According to GGA-PBE, a substitutional Cd impurity at the K site (Cd_K) in K2TaNbO6 in Fm-3m, No. 225 (1 out of 6) (remark: doubtful) has a net spin magnetisation per cell of 0.250 μ_B and a largest on-site spin moment of 0.083 μ_B.

According to GGA-PBEsol, a neutral C interstitial (C_i) in Si5C3 in P-43m, No. 215 (32-atom supercell) has a net spin magnetisation per cell of 1.995 μ_B and a largest on-site spin moment of 0.321 μ_B.

According to GGA-PBEsol, a neutral Al vacancy in Ga3AlO6 in Cm (40-atom cell) has a net spin magnetisation per cell of 3 μ_B and a largest on-site spin moment of 0.464 μ_B.

According to PBE+D3, Sn substituting for Sb in Ca4Sb2Se in P-6m2 (25% Sn) has a net spin magnetisation per cell of 1 μ_B and a largest on-site spin moment of 0.315 μ_B.

At the GGA-PBEsol level, a neutral Se monovacancy (V_Se) in ZnSe2O5 in Pbcn, No. 60 (32-atom supercell) shows a net spin magnetisation per cell of 1.942 μ_B and a largest on-site spin moment of 1.008 μ_B.

At the DFT-LDA level, a neutral Cd monovacancy (V_Cd) (next to 1 S and 3 Se) in MgCd3S3Se in R3m, No. 160 (32-atom supercell) (remark: doubtful) shows a net spin magnetisation per cell of 0.251 μ_B and a largest on-site spin moment of 0.104 μ_B.

At the GGA-PBE level, a neutral Ti monovacancy (V_Ti) (site 1 of 2) in WTi3O8 in Cmmm, No. 65 (24-atom supercell) shows a net spin magnetisation per cell of 0.000 μ_B and a largest on-site spin moment of 0.000 μ_B.

According to GGA-PBE, C substituting for N (site 3 of 3) in Sc4AlN5 in R-3m (1 in 20) (remark: doubtful) has a net spin magnetisation per cell of 0.005 μ_B and a largest on-site spin moment of 0.001 μ_B.

At the r²SCAN level, a neutral Li monovacancy (V_Li) in ordered LiCl0.5Br0.5 in R-3m, No. 166 (28-atom supercell) (remark: doubtful: the moment doesn't fit the electron count, so bands are partly filled on this k-mesh) shows a net spin magnetisation per cell of 0.882 μ_B and a largest on-site spin moment of 0.126 μ_B.

At the GGA-PBEsol level, a substitutional Sn impurity at the Sb site (Sn_Sb) (site 1 of 2) in Al5PAs2Sb2 in Cm, No. 8 (1 out of 6) (remark: doubtful) shows a net spin magnetisation per cell of 0.332 μ_B and a largest on-site spin moment of 0.069 μ_B.

According to SCAN, Cd substituting for Ga (site 4 of 4) in a sheet of Ga4Se3S (1 in 16) has a net spin magnetisation per cell of 1 μ_B and a largest on-site spin moment of 0.134 μ_B.

According to GGA-PBEsol, a substitutional N impurity at the O site (N_O) in a sheet of CdH2O2 (1 out of 14) (remark: doubtful) has a net spin magnetisation per cell of 1 μ_B.

According to DFT-LDA, a neutral S monovacancy (V_S) in ordered MoS0.5Te1.5 in P3m1, No. 156 (24-atom supercell) (remark: doubtful) has a net spin magnetisation per cell of 0.001 μ_B.

According to r²SCAN+D4, a substitutional Zn impurity at the Al site (Zn_Al) (site 3 of 3) in ordered In0.5Al0.5Se in Cm, No. 8 (16.7% Zn doping) has a net spin magnetisation per cell of 1 μ_B and a largest on-site spin moment of 0.110 μ_B.

According to GGA-PBEsol, a neutral Cu-on-Ga antisite in 2H-CuGaO2 in P63/mmc (32-atom cell) (remark: doubtful: the moment doesn't fit the electron count, so bands are partly filled on this k-mesh) has a net spin magnetisation per cell of 1.667 μ_B and a largest on-site spin moment of 0.726 μ_B.

At the PBE+D3 level, Pb substituting for In in InGa3Al2N6 in P-4m2 (1 in 4) (remark: doubtful) shows a net spin magnetisation per cell of 0.099 μ_B and a largest on-site spin moment of 0.027 μ_B.

At the GGA-PBE level, a substitutional Cd impurity at the In site (Cd_In) in CsRbLiInCl6 in F-43m, No. 216 (1 out of 4) (remark: doubtful: the moment doesn't fit the electron count, so bands are partly filled on this k-mesh) shows a net spin magnetisation per cell of 0.501 μ_B and a largest on-site spin moment of 0.053 μ_B.

According to GGA-PBEsol, a substitutional In impurity at the Pb site (In_Pb) in PbSiC2 in P-4m2, No. 115 (1 out of 8) (remark: doubtful) has a net spin magnetisation per cell of 0.150 μ_B and a largest on-site spin moment of 0.005 μ_B.

At the HSE level, a neutral In monovacancy (V_In) (site 2 of 3) in ordered In0.5Al0.5As in P1, No. 1 (24-atom supercell) (remark: doubtful) shows a net spin magnetisation per cell of 0.500 μ_B and a largest on-site spin moment of 0.177 μ_B.

According to r²SCAN, a substitutional Cr impurity at the Mo site (Cr_Mo) (site 1 of 3) in Mo3Ru6Co in P3m1, No. 156 (16.7% Cr doping) (remark: doubtful) has a net spin magnetisation per cell of 5.887 μ_B.

According to TPSS, a substitutional Mn impurity at the Zn site (Mn_Zn) (site 3 of 3) in ordered Mg0.25Zn0.75O in P3m1, No. 156 (1 out of 12) has a net spin magnetisation per cell of 1.062 μ_B and a largest on-site spin moment of 1.029 μ_B.

At the AM05 level, a substitutional vanadium impurity at the Ti site in anatase (TiO2) (10% V doping, +0.75% biaxial strain in the (001) plane) shows a net spin magnetisation per cell of 0.965 μ_B and a largest on-site spin moment of 0.604 μ_B.

According to DFT-LDA, a neutral P monovacancy (V_P) in BP in I-4m2, No. 119 ((001)-oriented, in-plane biaxial strain of +1.6%, supercell size 32 atoms) (remark: doubtful) has a net spin magnetisation per cell of 0.449 μ_B and a largest on-site spin moment of 0.017 μ_B.

According to GGA-PBEsol, a neutral Bi vacancy in K2Hg2BiSb in P-6m2 (24-atom cell) (remark: doubtful: the moment doesn't fit the electron count, so bands are partly filled on this k-mesh) has a net spin magnetisation per cell of 0.777 μ_B and a largest on-site spin moment of 0.044 μ_B.